{"compound": "Sc₅GaN₆", "space_group": "P2/m", "method": "r²SCAN", "formation energy [eV/atom]": -1.83}
{"compound": "Nb₂CrZn", "space_group": "P4/mmm", "system": "with the lattice vectors of Nb₂MoZn", "method": "r2SCAN+rVV10", "density of states within about 0.2 eV of the Fermi level [states/eV per atom]": 0.562, "mean Fermi velocity [10⁵ m/s]": 2.996}
{"compound": "LiAuH₂", "space_group": "R3̄m", "system": "+1.5% [0001] uniaxial strain", "method": "PBEsol", "volume [Å³/atom]": 10.1}
{"compound": "TiV₂MoO₆", "space_group": "R3", "system": "(112̄0) in-plane biaxial strain of +1.2%", "method": "r2SCAN+rVV10", "remark": "doubtful", "largest spin moment on one atom [μB]": 1.727}